A Zn atom (neighbours O at 1.90, 1.96, 1.99 and 2.13 Å; nearest metal Ga at 2.72 Å; 2.5 Å from the defect) at interstitial H (charge +1; as a hydroxyl; nearest metals In at 2.5 Å, Zn at 2.5 Å, In at 2.7 Å, In at 2.7 Å and Zn at 2.7 Å) in In-Ga-Zn oxide (amorphous, 1:1:2 metal atomic ratio) was studied in DFT (r2SCAN) (remark: such values missed their lab check; a learned potential made the glass), where its C_Q(⁶⁷Zn) equals -20.7 MHz and its asymmetry parameter of the nuclear quadrupole interaction equals 0.31.

Within DFT (r2SCAN), a Zn atom (with a share of the trapped electrons; neighbours O at 1.95, 1.99 and 2.11 Å; nearest metal Zn at 2.52 Å; 2.46 Å from the defect) at an O vacancy holding one H (charge -1; as H on metal; the missing O was bonded to 1 Ga and 3 Zn; nearest metals Zn at 2.0 Å, Ga at 2.2 Å, Zn at 2.5 Å, Zn at 2.5 Å and Zn at 2.7 Å) in a-InGaZnO₄ at a low density of 5.53 g/cm³ (remark: such values missed their lab check; a learned potential made the glass; it may ionize in a larger cell; metals trap two of the electrons, and in HSE06 such forms are almost never as stable as charge +1) is found to have a C_Q(⁶⁷Zn) of 30.8 MHz and an asymmetry parameter of the nuclear quadrupole interaction of 0.33.

A Zn atom (bonded to 4 O; to 5 O without the defect; 3.93 Å from the defect) at an O vacancy holding one H (charge -1; as H on metal; the missing O was bonded to 1 In and 3 Zn; nearest metals In at 1.4 Å, Zn at 1.8 Å, Zn at 2.1 Å, Zn at 2.7 Å and Zn at 3.3 Å) in amorphous InZnO_x (In/Zn = 1/3) was studied in DFT (r2SCAN) (remark: such values missed their lab check; a learned potential made the glass; it may ionize in a larger cell; metals trap two of the electrons, and in HSE06 such forms are almost never as stable as charge +1; the sign means little, as η is near 1), where its C_Q(⁶⁷Zn) equals -16.9 MHz and its asymmetry parameter of the nuclear quadrupole interaction equals 0.91.

A Zn atom (bonded to 4 O; 3.95 Å from the defect) at interstitial H (charge -1; as a hydroxyl; nearest metals Zn at 2.5 Å, Zn at 2.6 Å, Zn at 2.7 Å, In at 2.8 Å and Zn at 3.0 Å) in amorphous InZnO_x (In/Zn = 1/1) was studied in LAK on r2SCAN geometries (remark: such values missed their lab check; a learned potential made the glass; it may ionize in a larger cell; metals trap two of the electrons, and in HSE06 such forms are almost never as stable as charge +1; includes a lasting rearrangement of the glass), where its C_Q(⁶⁷Zn) equals -26.2 MHz.

A Zn atom (bonded to 4 O; 3.78 Å from the defect) at interstitial H (charge +1; as a hydroxyl; nearest metals Ga at 2.4 Å, Zn at 2.4 Å, Zn at 2.6 Å, Ga at 3.2 Å and Zn at 3.4 Å) in amorphous In-Ga-Zn oxide (In:Ga:Zn = 1:3:6) was studied in HSE06 on r2SCAN geometries (remark: such values missed their lab check; a learned potential made the glass), where its C_Q(⁶⁷Zn) equals 23.0 MHz.

A Zn atom (bonded to 6 O; 2.50 Å from the defect) at interstitial H (charge -1; as a hydroxyl; nearest metals Zn at 2.5 Å, Zn at 2.5 Å, Zn at 2.6 Å, In at 2.7 Å and In at 2.7 Å) in In-Ga-Zn oxide (amorphous, 2:1:3 metal atomic ratio) was studied in DFT (r2SCAN) (remark: such values missed their lab check; a learned potential made the glass; metals trap two of the electrons, and in HSE06 such forms are almost never as stable as charge +1; includes a lasting rearrangement of the glass), where its C_Q(⁶⁷Zn) equals -11.1 MHz and its asymmetry parameter of the nuclear quadrupole interaction equals 0.41.

Within HSE06 on r2SCAN geometries, a Zn atom (with a share of the trapped electrons; neighbours O at 2.07, 2.17 and 2.21 Å; H at 1.74 Å; nearest metal Zn at 2.43 Å; 1.69 Å from the defect) at an O vacancy holding one H (charge -1; as H on metal; the missing O was bonded to 4 Zn; nearest metals Zn at 1.7 Å, Zn at 2.1 Å, Zn at 2.2 Å, Zn at 2.7 Å and Ga at 3.1 Å) in amorphous GaZnO_x (Ga/Zn = 1/5) (remark: such values missed their lab check; a learned potential made the glass; it may ionize in a larger cell; metals trap two of the electrons, and in HSE06 such forms are almost never as stable as charge +1) is found to have a C_Q(⁶⁷Zn) of -14.6 MHz and an asymmetry parameter of the nuclear quadrupole interaction of 0.67.

Within LAK on r2SCAN geometries, a Zn atom (bonded to 4 O at 1.94 to 1.99 Å) (the higher in coupling of 2 such) in amorphous In-Ga-Zn oxide (In:Ga:Zn = 1:1:4) (defect-free, quenched sample 3) (remark: such values missed their lab check; a learned potential made the glass) is found to have a C_Q(⁶⁷Zn) of 15.9 MHz.

A Zn atom (bonded to 5 O; 3.55 Å from the defect) at interstitial H (charge -1; as H on metal; nearest metals In at 1.8 Å, Zn at 1.9 Å, Zn at 1.9 Å, Zn at 2.3 Å and Ga at 3.2 Å) in amorphous In-Ga-Zn oxide (In:Ga:Zn = 2:1:1) was studied in LAK on r2SCAN geometries (remark: such values missed their lab check; a learned potential made the glass; usually not the lowest form at this charge), where its C_Q(⁶⁷Zn) equals -24.8 MHz.

A Zn atom (bonded to 4 O; 2.45 Å from the defect) at interstitial H (charge +1; as a hydroxyl; nearest metals Zn at 2.4 Å, Zn at 2.5 Å, In at 2.6 Å, Ga at 2.6 Å and In at 2.7 Å) in In-Ga-Zn oxide (amorphous, 1:3:2 metal atomic ratio) was studied in HSE06 on r2SCAN geometries (remark: such values missed their lab check; a learned potential made the glass), where its C_Q(⁶⁷Zn) equals 28.7 MHz.

A Zn atom (bonded to 5 O at 1.98 to 2.38 Å) in amorphous In-Ga-Zn oxide (In:Ga:Zn = 5:1:6) (defect-free, quenched sample 1) was studied in r2SCAN with semicore states (remark: such values missed their lab check; a learned potential made the glass), where its C_Q(⁶⁷Zn) equals 18.5 MHz.

Within HSE06 on r2SCAN geometries, a Zn atom (bonded to 4 O; 3.92 Å from the defect) at interstitial H (charge -1; as H on metal; nearest metals Zn at 1.6 Å, Zn at 1.8 Å, Zn at 2.3 Å, Zn at 3.1 Å and In at 3.3 Å) in amorphous In-Zn oxide (In:Zn = 1:2) (remark: such values missed their lab check; a learned potential made the glass; usually not the lowest form at this charge; includes a lasting rearrangement of the glass) is found to have a C_Q(⁶⁷Zn) of -23.7 MHz.

A Zn atom (bonded to 4 O; to 5 O without the defect; 3.02 Å from the defect) at interstitial H (charge +1; as a hydroxyl; nearest metals Ga at 2.5 Å, Ga at 2.5 Å, Zn at 2.5 Å, Zn at 2.5 Å and Ga at 2.6 Å) in amorphous Ga-Zn oxide (Ga:Zn = 5:1) was studied in HSE06 on r2SCAN geometries (remark: such values missed their lab check; a learned potential made the glass; includes a lasting rearrangement of the glass), where its C_Q(⁶⁷Zn) equals 15.6 MHz.